Computed values

compound, case, theory, remark, average ion-clamped dielectric constant ε_∞
monoclinic (P21/c) Hf₀.₅Zr₀.₅O₂ with Ga on 6.25% and Sc on 6.25% of cation sites and compensating vacancies on 3.12% of O sites, "stress-free, one quasi-random Hf14Zr14Ga2Sc2O62 cell", DFT-PBEsol, not checked against measurements, 5.03
La/Nb co-doped tetragonal HfO₂ (P42/nmc) with 6.25% La and 6.25% Nb on the cation sites, "stress-free, one quasi-random Hf28La2Nb2O64 cell", DFT-HSE06, "not checked against measurements; the tetragonal cell is distorted, and is tetragonal only on average", 4.49
polar o-ZrO₂ co-doped with cation-site La (3.12%) and anion-site F (1.56%), "stress-free, one quasi-random Zr31LaO63F cell", DFT-PBEsol, not checked against measurements, 5.47
monoclinic (P21/c) ZrO₂ with Al on 6.25% and Gd on 6.25% of cation sites and compensating vacancies on 3.12% of O sites, "stress-free, one quasi-random Zr28Al2Gd2O62 cell", DFT-r2SCAN, not checked against measurements, 4.66
"monoclinic Hf₀.₅Zr₀.₅O₂ (P21/c) alloyed with Y and Ta at 3.12% and 3.12% of the metal sites, respectively", "stress-free, one quasi-random Hf15Zr15YTaO64 cell", DFT (LDA), not checked against measurements, 5.15
tetragonal (P42/nmc) Hf0.5Zr0.5O2 with Ti on 6.25% of the cation sites, "clamped to the polar phase's (111) plane at +3% biaxial strain, in its own lowest orientation, one quasi-random Hf15Zr15Ti2O64 cell", DFT (LDA), "not checked against measurements; the tetragonal cell is distorted, and is tetragonal only on average", 5.38
Ca/Nb co-doped tetragonal ZrO₂ (P42/nmc) with 3.12% Ca and 6.25% Nb on the cation sites, "stress-free, one quasi-random Zr29Nb2CaO64 cell", DFT-PBEsol, not checked against measurements, 5.60
"P42/nmc HfO₂ containing 6.25 cation% La, compensating O vacancies on 1.56% and further uncompensated O vacancies on 1.56% of the O sites", "stress-free, one quasi-random Hf30La2O62 cell", DFT-PBEsol, "not checked against measurements; the tetragonal cell is distorted, and is tetragonal only on average", 5.31
"vacancy-compensated Ca-doped Hf₀.₅Zr₀.₅O₂ (monoclinic, P21/c) with 9.38% Ca on cation sites and 4.69% vacancies on O sites", "stress-free, one quasi-random Zr15Hf14Ca3O61 cell", DFT (LDA), not checked against measurements, 4.92
monoclinic (P21/c) ZrO₂ with Y on 6.25% and Ga on 6.25% of cation sites and compensating vacancies on 3.12% of O sites, "stress-free, one quasi-random Zr28Y2Ga2O62 cell", DFT (LDA), not checked against measurements, 5.12
"tetragonal (P42/nmc) Hf₀.₅Zr₀.₅O₂ co-doped with Al on 6.25% and Ga on 6.25% of the cation sites, with compensating vacancies on 3.12% of the O sites", "stress-free, one quasi-random Hf14Zr14Al2Ga2O62 cell", DFT-PBEsol, "not checked against measurements; the tetragonal cell is distorted, and is tetragonal only on average", 5.07
"Zr:HfO₂ in the monoclinic P21/c structure at 25% cation substitution, the dopants filling consecutive adjacent cation planes normal to the polar phase's c axis", "stress-free, Hf24Zr8O64 cell", DFT-HSE06, not checked against measurements, 4.33
"ZrO₂ in the tetragonal P42/nmc structure with Er replacing 6.25% of the cations, charge-balanced by vacancies on 1.56% of the O sites", "clamped to the polar phase's (001) plane at +2% biaxial strain, in its own lowest orientation, one quasi-random Zr30Er2O63 cell", DFT-PBEsol, "not checked against measurements; the tetragonal cell is distorted, and is tetragonal only on average", 5.26
polar o-Hf₀.₅Zr₀.₅O₂ co-doped with cation-site Ta (3.12%) and anion-site N (1.56%), "stress-free, one quasi-random Zr16Hf15TaO63N cell", DFT-HSE06, not checked against measurements, 4.63
polar orthorhombic (Pca21) ZrO2 with Co on 6.25% of the cation sites and compensating vacancies on 3.12% of the O sites, "stress-free, one quasi-random Zr30Co2O62 cell", DFT-r2SCAN, not checked against measurements, 4.99
"Hf₀.₅Zr₀.₅O₂ (T phase, P42/nmc symmetry)", "clamped to the polar phase's (101) plane at 0% biaxial strain, in its own lowest orientation, one quasi-random Hf16Zr16O64 cell", DFT (LDA), not checked against measurements, 5.40